Simulation summary

Task: estimate the rev-vdW-DF2 result for the Au1 Ba1 Sc1 (100) surface [P4/nmm, No. 129] (7.2 Å thick) (remark: doubtful: it includes the strain energy of another functional's geometry).
Answer: surface energy σ 0.84 J/m^2

Q: What does DFT (LDA) give for Ag9 Ga2 Sn16 [Cm, No. 8] (two solute atoms far from each other)?
A: The average DOS within approximately ±0.4 eV of the Fermi level is 0.400 states/eV per atom.

Task: estimate the DFT (r2SCAN) result for the (10-10) surface of Rh5Co [P-3m1] (6.9 Å film) (remark: doubtful).
Answer: magnetic moment per atom 0.47 μ_B/atom

Q: What does r2SCAN+rVV10 give for V_S⁰ (site 8 of 8) in Nb1 S8 Ta2 W1 [P3m1, No. 156] (48 atoms/cell) (remark: doubtful: the cells may differ in a second way, such as a distortion that only some of them made, so their differences needn't come from the stated change)?
A: The average DOS within approximately ±0.4 eV of the Fermi level is 0.497 states/eV per atom.

Q: What does DFT (PBEsol) give for Fe1 Nb1 Pt1 Ru1 [Pmmm, No. 47]?
A: The average DOS within approximately ±0.4 eV of the Fermi level is 0.864 states/eV per atom, the degree of spin polarisation around E_F is -17.95 % and the maximum local spin moment is 1.814 μ_B.

Task: estimate the DFT (LDA) result for the (010) surface of Na2Cu2CrTe4 [C2/m] (4.0 Å film) (remark: doubtful: it includes the strain energy of another functional's geometry).
Answer: surface energy σ 0.48 J/m^2

Q: What does WC give for Ni1 Pt2 Si4 [R-3m, No. 166] (remark: doubtful: it includes the strain energy of another functional's geometry)?
A: The ΔE_f is -0.50 eV/atom.

Q: What does hybrid DFT (HSE06) give for the Na2 P1 S4 Tl1 (100) surface [I-42m, No. 121] (7.0 Å thick)?
A: The mean NN distance is 2.348 angstrom, the extent of the slab's atomic coordinates along the surface normal is 6.220 angstrom and the shortest interatomic distance d_min is 2.021 angstrom.

Task: estimate the SCAN result for a neutral O interstitial in Ba2LaTaO6 [R-3] (30-atom cell, from the pure elements) (remark: doubtful: it includes the strain energy of another functional's geometry).
Answer: defect formation enthalpy ΔH_f 0.58 eV

Task: estimate the DFT (PBEsol) result for ordered CuGa2S3I0.5Br0.5 [P1, No. 1] (remark: doubtful: it relaxed to a cell whose proportions differ from the given one's by over 8%).
Answer: mean atomic volume 21.8 A^3/atom

Q: What does r2SCAN+rVV10 give for the Co1 Pt2 (100) surface [I4/mmm, No. 139] (6.7 Å thick)?
A: The vacuum work function is 4.85 eV.

Q: What does DFT (PBEsol) give for Ni_Cu in Cu2 Ga7 Sr3 [C2/m, No. 12] (site fraction 1/6)?
A: The substitutional energy is -0.25 eV.

Q: What does HISS give for the Ge1 Ti5 (100) surface [Cmmm, No. 65] (3.9 Å thick)?
A: The vacuum work function is 3.75 eV.

Task: estimate the DFT (PBEsol) result for the Ag1 Au1 Cu2 (110) surface [Pmmm, No. 47] (8.8 Å thick).
Answer: theoretical energy gap 0.00 eV

Q: What does DFT (r2SCAN) give for Au4 Er1 [I4/m, No. 87]?
A: The magnetic moment per atom is 0.58 μ_B/atom.

Task: estimate the MACE-MPA-0 (machine-learned potential) result for Bi substituting for Ti (site 1 of 2) in ZrTi3N4 [Pmmm] (1 in 12).
Answer: substitutional energy 7.84 eV